First-principles data

r2SCAN predicts that the neutral Sc vacancy (site 1 of 3) in Sc3Zn2InO8 in Cm, no. 8 (28-atom supercell, referenced to the pure elements) (remark: doubtful: it includes the strain energy of another functional's geometry) has a formation energy of 12.9 eV.
revPBE gives neutral antisite Ti on the W sublattice in TiWAl6 in P4/mmm, no. 123 (32-atom supercell, referenced to the pure elements) (remark: doubtful: it includes the strain energy of another functional's geometry) a formation energy of -1.2 eV.
PBEsol gives a neutral Sb-on-Zn antisite in Sr3Zn4Sb4 in C2/m (33-atom cell, from the pure elements) a formation energy of 0.0 eV.
MACE-MPA-0 (machine-learned potential) gives the neutral Ge vacancy (site 1 of 2) in Si3CGe2 in P3m1, no. 156 (24-atom supercell, referenced to the pure elements) a formation energy of 0.7 eV.